1. surface step CoCl2* + SiI3* → CoCl* + SiClI3* on the Co/Si-terminated (110) face of CoSi2: harmonic transition-state theory on optB88-vdW//rev-vdW-DF2 (remark: the same calculation in rev-vdW-DF2 missed its lab check on barriers; close to its periodic image, so may depend on the cell's size; only an estimate, as no saddle converged) base-10 logarithm of the per-site forward rate constant in s⁻¹ at 200 °C and unit coverages 2.9, base-10 logarithm of the per-site forward rate constant in s⁻¹ at 300 °C and unit coverages 4.7, base-10 logarithm of the per-site forward rate constant in s⁻¹ at 400 °C and unit coverages 6.0, common logarithm of the rate constant of the back reaction in s⁻¹ per site, at 300 °C and unit coverages 7.4
2. reaction SiCl* → Cl* + Si* on Si-terminated tetragonal WSi2(112) precovered with 14.5 Si per nm², supercell area of 1.24 nm²: harmonic transition-state theory on r²SCAN+rVV10//rev-vdW-DF2 (remark: the same calculation in rev-vdW-DF2 missed its lab check on clean surfaces' barriers; the surface itself rearranges; the layer rearranges into a lower form than its reference; the search may have missed a lower arrangement of the layer) log₁₀ of the forward rate constant kf (s⁻¹) at 200 °C 1.1, log₁₀ of the forward rate constant kf (s⁻¹) at 300 °C 3.1, log₁₀ of the forward rate constant kf (s⁻¹) at 400 °C 4.4
3. the reaction Ru(cyclo[C(CH(CH3)2)CHCHC(CH2)CHCH])(tmm)* → Ru(tmm)* + cyclo[C(CH(CH3)2)CHCHC(CH2)CHCH]* on Ru(0001), tmm: trimethylenemethane: harmonic transition-state theory on rev-vdW-DF2 (remark: this method missed its lab check on barriers; an adsorbate's ring lies on the surface, and has nearly left its metal; close to its periodic image, so may depend on the cell's size; the barrier may be too low, as DFT didn't follow the whole path) log₁₀ of the forward rate constant kf (s⁻¹) at 200 °C 4.3, log₁₀ of the forward rate constant kf (s⁻¹) at 300 °C 5.7, log₁₀ of the forward rate constant kf (s⁻¹) at 400 °C 6.6
4. dissociation of Al(acac)* into Al* and acac* on Rh(100), acac: acetylacetonate: harmonic transition-state theory on rev-vdW-DF2 (remark: this method missed its lab check on barriers; DFT didn't follow the whole path) log₁₀ of the forward rate constant kf (s⁻¹) at 200 °C 1.6, log₁₀ of the forward rate constant kf (s⁻¹) at 300 °C 3.7, log₁₀ of the forward rate constant kf (s⁻¹) at 400 °C 5.1, common logarithm of the rate constant of the back reaction in s⁻¹ per site, at 300 °C and unit coverages 8.5
5. reaction Ir(MeCp)(chd)* → Ir(cyclo[CH2CHCHCHCHCH])(MeCp)* + H* on Ir(211) precovered with 7.7 O per nm², 1.82 nm² cell, chd: 1,3-cyclohexadiene: harmonic transition-state theory on rev-vdW-DF2 (remark: this method missed its lab check on clean surfaces' barriers; an adsorbate's ring lies on the surface, and has nearly left its metal; an adsorbed state may be short-lived; the barrier may be far too high, as the path may not begin at the reactant's lowest pose; may be too fast, as any rise to the separated fragments isn't counted) log₁₀ of the forward rate constant kf (s⁻¹) at 200 °C 1.4, log₁₀ of the forward rate constant kf (s⁻¹) at 300 °C 3.2, log₁₀ of the forward rate constant kf (s⁻¹) at 400 °C 4.5
6. the reaction SiH2I2* → SiH2I* + I* on Co/Si-terminated CoSi(100) precovered with 1.9 (Cp) per nm², 1.56 nm² cell: harmonic transition-state theory on r²SCAN+rVV10//rev-vdW-DF2 (remark: the same calculation in rev-vdW-DF2 missed its lab check on clean surfaces' barriers; it may split as it lands; the barrier may be too high, as the path starts above the reactants' lowest state; the slab's lower magnetic state isn't used) log₁₀ of the forward rate constant kf (s⁻¹) at 200 °C 5.1, log₁₀ of the forward rate constant kf (s⁻¹) at 300 °C 6.4, log₁₀ of the forward rate constant kf (s⁻¹) at 400 °C 7.3
7. *CH2C → *CHC + *H on the Si/Ti-terminated Ti5Si3(0001) facet: harmonic transition-state theory on RPBE//rev-vdW-DF2 (remark: the program warned about an electronic state; an adsorbed atom has sunk below the surface) log₁₀ of the forward rate constant kf (s⁻¹) at 200 °C 12.7, log₁₀ of the forward rate constant kf (s⁻¹) at 300 °C 12.8, log₁₀ of the forward rate constant kf (s⁻¹) at 400 °C 12.8
8. cleavage of H from cyclo[CCHCHCHCH]*, yielding cyclo[CCCHCHCH]* and H*, on the (101) facet of Al/Cu-terminated θ-CuAl2: harmonic transition-state theory on RPBE//rev-vdW-DF2 log₁₀ of the forward rate constant kf (s⁻¹) at 200 °C 0.1, log₁₀ of the forward rate constant kf (s⁻¹) at 300 °C 2.4, log₁₀ of the forward rate constant kf (s⁻¹) at 400 °C 4.0, common logarithm of the rate constant of the back reaction in s⁻¹ per site, at 300 °C and unit coverages 4.6
9. the reaction Si2H6* → 2 SiH3* on Ni/Si-terminated NiSi(111) precovered with 0.6 iPr-dad per nm², 1.54 nm² cell, iPr-dad: 1,4-diisopropyl-1,4-diazabutadiene: harmonic transition-state theory on r²SCAN+rVV10//rev-vdW-DF2 (remark: the same calculation in rev-vdW-DF2 missed its lab check on clean surfaces' barriers; an adsorbed state may be short-lived) log₁₀ of the forward rate constant kf (s⁻¹) at 200 °C 7.9, log₁₀ of the forward rate constant kf (s⁻¹) at 300 °C 8.7, log₁₀ of the forward rate constant kf (s⁻¹) at 400 °C 9.3
10. the reaction MoO2(acac)2* → MoO2(acac)* + acac* on Mo(321) precovered with 9.0 NH per nm², 1.67 nm² cell, acac: acetylacetonate: harmonic transition-state theory on optB88-vdW//rev-vdW-DF2 (remark: the same calculation in rev-vdW-DF2 missed its lab check on clean surfaces' barriers; the layer rearranges into a higher form than its reference, and a lower one may exist; the barrier may be far too high, as the path may not begin at the reactant's lowest pose; the surface itself rearranges; the search may have missed a lower arrangement of the layer; only an estimate, as no saddle converged; may be too fast, as any rise to the separated fragments isn't counted) log₁₀ of the forward rate constant kf (s⁻¹) at 200 °C 1.4, log₁₀ of the forward rate constant kf (s⁻¹) at 300 °C 3.5, log₁₀ of the forward rate constant kf (s⁻¹) at 400 °C 5.0
11. reaction AlH(EtCp)* → Al(EtCp)* + H* on Al-terminated NiAl(100): harmonic transition-state theory on RPBE//rev-vdW-DF2 (remark: an adsorbate's ring lies on the surface, and has nearly left its metal) log₁₀ of the forward rate constant kf (s⁻¹) at 200 °C 7.4, log₁₀ of the forward rate constant kf (s⁻¹) at 300 °C 8.4, log₁₀ of the forward rate constant kf (s⁻¹) at 400 °C 9.2, common logarithm of the rate constant of the back reaction in s⁻¹ per site, at 300 °C and unit coverages 7.9
12. the reaction cyclo[CH(CH3)CH2CH2CH2CH2]* → cyclo[C(CH3)CH2CH2CH2CH2]* + H* on Al-terminated D023-ZrAl3(110): harmonic transition-state theory on r²SCAN+rVV10//rev-vdW-DF2 (remark: the same calculation in rev-vdW-DF2 missed its lab check on barriers) log₁₀ of the forward rate constant kf (s⁻¹) at 200 °C -1.8, log₁₀ of the forward rate constant kf (s⁻¹) at 300 °C 0.6, log₁₀ of the forward rate constant kf (s⁻¹) at 400 °C 2.3, common logarithm of the rate constant of the back reaction in s⁻¹ per site, at 300 °C and unit coverages 2.9, base-10 logarithm of the reactive sticking coefficient at 300 °C -11.7
13. reaction Ti(N(CH3)2)3(Cp)* → Ti(N(CH3)2)3* + (Cp)* on Si-terminated C54-TiSi2(111) precovered with 4.4 I per nm², supercell area of 1.82 nm²: harmonic transition-state theory on optB88-vdW//rev-vdW-DF2 (remark: the same calculation in rev-vdW-DF2 missed its lab check on clean surfaces' barriers; the layer rearranges into a higher form than its reference, and a lower one may exist; only an estimate, as no saddle converged; may be too fast, as any rise to the separated fragments isn't counted) log₁₀ of the forward rate constant kf (s⁻¹) at 200 °C -3.7, log₁₀ of the forward rate constant kf (s⁻¹) at 300 °C -1.2, log₁₀ of the forward rate constant kf (s⁻¹) at 400 °C 0.6, log10 of the reactive sticking coefficient at 300 °C, neglecting site blocking by the layer -12.6
14. the reaction H2* → 2 H* on Al-terminated Al3Ti(110) precovered with 17.1 Al per nm², 1.4 nm² cell: harmonic transition-state theory on rev-vdW-DF2 (remark: this method missed its lab check on clean surfaces' barriers; DFT didn't follow the whole path) log₁₀ of the forward rate constant kf (s⁻¹) at 200 °C 0.4, log₁₀ of the forward rate constant kf (s⁻¹) at 300 °C 2.0, log₁₀ of the forward rate constant kf (s⁻¹) at 400 °C 3.1, common logarithm of the rate constant of the back reaction in s⁻¹ per site, at 300 °C and unit coverages 6.4, base-10 logarithm of the reactive sticking coefficient at 300 °C -9.2
15. reaction Al(acac)Cl* → Al(acac)* + Cl* on Al-terminated Ni2Al3(10-11), acac: acetylacetonate: harmonic transition-state theory on r²SCAN+rVV10//rev-vdW-DF2 (remark: the same calculation in rev-vdW-DF2 missed its lab check on barriers; the saddle has no imaginary mode on a rigid slab) log₁₀ of the forward rate constant kf (s⁻¹) at 200 °C 5.4, log₁₀ of the forward rate constant kf (s⁻¹) at 300 °C 6.7, log₁₀ of the forward rate constant kf (s⁻¹) at 400 °C 7.5, common logarithm of the rate constant of the back reaction in s⁻¹ per site, at 300 °C and unit coverages 9.5
16. Si2H6* scission to SiH3SiH2* + H* on Si-terminated PtSi (011) (axis convention b < a < c) precovered by 5.1 F nm⁻², supercell area of 1.58 nm²: harmonic transition-state theory on RPBE//rev-vdW-DF2 (remark: it may split as it lands; the reactant is unbound in this method, so this means little) log₁₀ of the forward rate constant kf (s⁻¹) at 200 °C 7.4, log₁₀ of the forward rate constant kf (s⁻¹) at 300 °C 8.2, log₁₀ of the forward rate constant kf (s⁻¹) at 400 °C 8.8
17. reaction Mo(N(CH3)2)4* + H* → Mo(N(CH3)2)3* + HN(CH3)2* on Si-terminated tetragonal MoSi2(112) precovered with 4.8 H per nm², supercell area of 1.65 nm²: harmonic transition-state theory on r²SCAN+rVV10//rev-vdW-DF2 (remark: the same calculation in rev-vdW-DF2 missed its lab check on clean surfaces' barriers; the barrier may be too low, as DFT didn't follow the whole path; DFT didn't follow the whole path; may be too fast, as any rise to the separated fragments isn't counted) base-10 logarithm of the per-site forward rate constant in s⁻¹ at 200 °C and unit coverages -2.4, base-10 logarithm of the per-site forward rate constant in s⁻¹ at 300 °C and unit coverages 0.3, base-10 logarithm of the per-site forward rate constant in s⁻¹ at 400 °C and unit coverages 2.2
18. surface Al(CH3)3 splitting into Al(CH3)2 and CH3, all adsorbed, on Al/Sc-terminated Al3Sc(111) precovered with 7.7 Br per nm², supercell area of 1.16 nm²: harmonic transition-state theory on optB88-vdW//rev-vdW-DF2 (remark: the same calculation in rev-vdW-DF2 missed its lab check on clean surfaces' barriers; may be too fast, as any rise to the separated fragments isn't counted) log₁₀ of the forward rate constant kf (s⁻¹) at 200 °C -10.1, log₁₀ of the forward rate constant kf (s⁻¹) at 300 °C -6.7, log₁₀ of the forward rate constant kf (s⁻¹) at 400 °C -4.3, log10 of the reactive sticking coefficient at 300 °C, neglecting site blocking by the layer -17.9
19. reaction H2* → 2 H* on Al/Ir-terminated IrAl(110) precovered with 3.9 Al per nm², supercell area of 1.02 nm²: harmonic transition-state theory on r²SCAN+rVV10//rev-vdW-DF2 (remark: the same calculation in rev-vdW-DF2 missed its lab check on clean surfaces' barriers) log₁₀ of the forward rate constant kf (s⁻¹) at 200 °C -1.8, log₁₀ of the forward rate constant kf (s⁻¹) at 300 °C 0.2, log₁₀ of the forward rate constant kf (s⁻¹) at 400 °C 1.6, common logarithm of the rate constant of the back reaction in s⁻¹ per site, at 300 °C and unit coverages -10.4, base-10 logarithm of the reactive sticking coefficient at 300 °C -11.6
20. CH3NC(CH3)O* → CH3C(O)NCH2* + H* on Cu(111): harmonic transition-state theory on RPBE//rev-vdW-DF2 log₁₀ of the forward rate constant kf (s⁻¹) at 200 °C -3.5, log₁₀ of the forward rate constant kf (s⁻¹) at 300 °C -0.7, log₁₀ of the forward rate constant kf (s⁻¹) at 400 °C 1.3, common logarithm of the rate constant of the back reaction in s⁻¹ per site, at 300 °C and unit coverages 7.9
21. CH3O* → HCHO* + H* on the Si-terminated Mo5Si3(110) surface: harmonic transition-state theory on r²SCAN+rVV10//rev-vdW-DF2 (remark: the same calculation in rev-vdW-DF2 missed its lab check on barriers) log₁₀ of the forward rate constant kf (s⁻¹) at 200 °C -2.2, log₁₀ of the forward rate constant kf (s⁻¹) at 300 °C 0.4, log₁₀ of the forward rate constant kf (s⁻¹) at 400 °C 2.3, common logarithm of the rate constant of the back reaction in s⁻¹ per site, at 300 °C and unit coverages -0.1
22. reaction Al(N(CH3)2)* → Al* + N(CH3)2* on Al/Rh-terminated RhAl(110) precovered with 5.9 P per nm², supercell area of 1.01 nm²: harmonic transition-state theory on RPBE//rev-vdW-DF2 (remark: the surface itself rearranges; the barrier may be too high, as the path starts above the reactants' lowest state) log₁₀ of the forward rate constant kf (s⁻¹) at 200 °C 1.0, log₁₀ of the forward rate constant kf (s⁻¹) at 300 °C 3.2, log₁₀ of the forward rate constant kf (s⁻¹) at 400 °C 4.8, common logarithm of the rate constant of the back reaction in s⁻¹ per site, at 300 °C and unit coverages 11.9
23. reaction of adsorbed Ta(CH3)2(NH)Cl2 with adsorbed H to form adsorbed Ta(CH3)(NH)Cl2 and CH4 on the N-terminated (10-11) surface of ε-TaN: harmonic transition-state theory on RPBE//rev-vdW-DF2 (remark: a lower path, on which other bonds change too, may exist; the barrier may be far too high, as the path may not begin at the reactant's lowest pose) base-10 logarithm of the per-site forward rate constant in s⁻¹ at 200 °C and unit coverages -7.9, base-10 logarithm of the per-site forward rate constant in s⁻¹ at 300 °C and unit coverages -4.2, base-10 logarithm of the per-site forward rate constant in s⁻¹ at 400 °C and unit coverages -1.6